Calculated properties

When osmium diselenide (Pnnm) is calculated with HSEsol, the calculated bandgap is 0.98 eV. We ran rev-vdW-DF2 on AlBP<sub>2</sub> (Pmma) and found that its atomic volume is 19.3 Å³/atom. We ran DFT (LDA) on ordered Mg<sub>0.6</sub>Zn<sub>0.4</sub>O (R-3m) (-4.5% (0001) biaxial strain) and found that its hole effective mass (harmonic mean over directions) is 1.110 mₑ. We ran PBE+D3(BJ) on ordered PdTeSe<sub>0.5</sub>S<sub>0.5</sub> (P3m1) (12% unlike-species pairs, P3m1 ordering) and found that its density is 7.788 g/cm³, its mean nearest-neighbour (NN) spacing is 2.583 Å, its cell parameter a is 3.861 Å and its unit-cell edge length c is 19.12 Å. When Ga5P2As3 (I-4m2) is calculated with GFN1-xTB (tight binding), the atomic volume is 23.3 Å³/atom. When O<sub>6</sub>Pb<sub>2</sub>SnTi (I4/m) is calculated with SevenNet-0 (machine-learned potential), the atomic volume is 13.2 Å³/atom. We ran DFT-r2SCAN on NbS<sub>3</sub>Se<sub>2</sub>Ta<sub>2</sub>Te<sub>3</sub>W (P3m1) (-1% (0001) biaxial strain) and found that its calculated bandgap is 0.00 eV. We ran DFT-PBEsol on a two-dimensional (2D) nanosheet of MoS<sub>6</sub>TaW (biaxial in-plane strain ε = -1.2%) and found that its softest optical mode frequency at q = 0 (negative if unstable) is 93.40 1/cm.